Calculated properties

trigonal Re2BeO8 (P-3m1) / hybrid DFT (HSE06) / calculated least direct gap 5.07 eV